Formula & Symmetry & Functional & Result \\
\hline
InTlHf$_2$Sc$_4$ & P4/mmm & GGA-PBEsol & calculated electronic band gap 0.00 eV \\
Co$_4$NbTi$_2$Ge$_4$ & Immm & DFT-LDA & DOS near E$_F$ (about ±0.4 eV) 0.778 states/eV per atom \\
BeMg3SeTe3 & Amm2 & r²SCAN & formation energy -0.98 eV/atom \\
Ga$_2$Zr$_3$ & P4/mbm & r²SCAN & DOS near E$_F$ (about ±0.2 eV) 1.051 states/eV per atom \\